clean Rh(111), ordered monolayer of the carboxylic acid C9H18O2 (R-COOH → RCOO* + ½ H2, R = octyl), grafting density 4.02 molecules/nm², 1 per simulation cell; r²SCAN+rVV10 on rev-vdW-DF2 geometries (remark: not checked against measurements); energy change per molecule on reaction of the gas with the uncoated surface (negative if energy is released): -1.66 eV; Φ_bare: 5.24 eV
orthorhombic tantalum(V) nitride (space group Cmcm, No. 63), F(i) defect, μ_F − μ_F(elemental) = -3.83 eV; r²SCAN with HSE06 band edges (remark: a lower state may be missing; the guest may have taken a host atom's site; an unsure finite-size correction; not checked against measurements); formation energy (charge +5, Fermi level at VBM): -2.36 eV
the aqueous equilibrium [Sn(C6H5O2)(H2O)2]⁺ ⇌ [Sn(C6H4O2)(H2O)2] + H⁺, ligand, in any protonation state: catecholate; ωB97M-V/C-PCM//B3LYP-D4 with no outer waters and a literature proton hydration energy (remark: the same calculation in ωB97M-V/SMD missed its lab check); pK_a at 25 °C: -4.4
magnesium oxide, Ga(Mg)–N(O) center, charge -1, spin 1/2, about C4v symmetry, nucleus: O with 5 Mg at 1.97 to 2.08 Å, 2.49 Å from the atom with the most spin; r²SCAN on HSE06 geometries (remark: this charge is never the stable one); nuclear quadrupole coupling constant of ¹⁷O: 0.58 MHz; N↑ − N↓ in the atom's Voronoi cell: 0.109 electrons
CH3* → CH2* + H* step on a θ-CuAl2(101) slab with mixed Al/Cu termination; rev-vdW-DF2 (remark: not checked against measurements); ΔE of reaction with adsorbates at infinite separation: 0.57 eV
SiO2/Si3N4 interface, Si atom (bonded to 4 N at 1.69 to 1.94 Å; 2.7 Å from the defect's centre; 6.4 Å into the amorphous Si3N4 from the other interface) at an N vacancy (charge +1; 6.2 Å into the amorphous Si3N4 from the interface) in a stack; HSE06 ΔSCF (remark: atoms' shifts narrowly missed their lab check; one small model of the interface; the frozen core made Si's shifts 12% too large in test molecules); Si 2p CLS vs. mean BE inside defect-free a-Si3N4: 1.18 eV
cubic trinickel silicide (space group Pm-3m, No. 221), vanadium at the nickel position; r2SCAN meta-GGA (remark: not checked against measurements); solution energy of V relative to bulk V and bulk Ni: 0.46 eV
aluminum nitride, Ga(Al)–N(i) center, charge q = +1, electron spin 1, symmetry ≈ Cs; DD-PBE0 on HSE06 geometries (remark: such values missed their lab check; not corrected for spin contamination; values under 150 MHz may be the supercell's); electron spin dipole-dipole part of the fine-structure parameter D: 18671 MHz; absolute value of the rhombic ZFS parameter E (spin-spin part): 27 MHz
Au interstitial in a-Ta40W35Si25, geometry-optimized from the largest cavities, site average; RPBE on r²SCAN geometries (remark: not checked against measurements; a learned potential made the glass; the glass settled further at some sites); solution energy relative to bulk Au: 1.22 eV
α-cristobalite SiO2(101) at a coverage of 4.9 NH2 nm⁻², band of the antisymmetric N-H stretch of weakly hydrogen-bonded NH2 bonded to Hf and Si (one mode per cell) at the reacting site after the step N-H* + HfCl4 → N-HfCl3* + HCl, simulation cell of 1.6 nm²; rev-vdW-DF2 (remark: such values missed their lab check in r2SCAN+rVV10; one of several forms of this termination; the product may have lower forms); band position (harmonic approximation): 3371 cm^-1
non-crystalline In–Ga–Zn oxide with [In]:[Ga]:[Zn] = 3:2:1, O atom (bonded to 1 In and 2 Ga at 1.86 to 2.24 Å), pristine structure from quench run 5; r²SCAN with semicore states (remark: such values missed their lab check; a learned potential made the glass); ¹⁷O quadrupole coupling C_Q (eQV_zz/h): 5.40 MHz
F_N at the 180° domain wall parallel to (21-30) in hexagonal wurtzite GaN, an IDB* broken by a kink at every 2.5 cells, which steps forward by shifting these kinks along, carrying one defect of charge +2 on every 87 Å² of wall; r²SCAN on r²SCAN+rVV10 geometries (remark: not checked against measurements); Eb of the pristine domain wall (same wall area): 1.135 eV
silicon diffusion along the Σ=13 (431)[-111] symmetric tilt boundary of body-centred cubic Mo; DFT (PBEsol) (remark: the same calculation in r2SCAN missed its lab check); activation enthalpy of diffusion in the [-111] direction, including any defect formation enthalpy: 1.82 eV; activation enthalpy of diffusion in the [2-57] direction, including any defect formation enthalpy: 2.98 eV; change in diffusion activation energy from bulk to boundary (direction of lowest activation energy): -2.25 eV; ΔQ + E_seg for the direction of lowest activation energy, with ΔQ = Qgb − Q_bulk: -2.94 eV
the reaction Ru(chd)(CO)3* → Ru(CO)3* + chd* on Ru(10-15) precovered with 5.9 CO per nm², 1.69 nm² cell, chd: 1,3-cyclohexadiene; rev-vdW-DF2 (remark: the barrier may be far too high, as the path may not begin at the reactant's lowest pose; DFT didn't follow the whole path); transition-state Ru–C bond length for the bond being broken: 3.17 Å; imaginary frequency of the transition state (magnitude, rigid slab): 140 cm^-1; Q_ads^TS (Bader, net): -1.18 e; ZPE correction to Ea,fwd: -0.12 eV
a-In-Zn-O (cation ratio In:Zn = 1:1), O atom (bonded to 2 In and 1 Zn at 1.94 to 2.23 Å), pristine structure from quench run 7; LAK on r²SCAN geometries (remark: such values missed their lab check; a learned potential made the glass); ¹⁷O quadrupole coupling C_Q (eQV_zz/h): -4.79 MHz
H3PO4-induced splitting of the Si–N bond in a water-solvated silicon nitride cluster (SiF3-NHSiH3), no extra explicit waters, [etchant] = 1 mol/L, by an associative mechanism; ωB97M-V/C-PCM//B3LYP-D4 (remark: this method missed its lab check; no saddle was found, so a constrained structure stands in for it); ΔG of TS1 for Si-O bond formation at 25 °C with respect to the separate reactants: 32.1 kJ/mol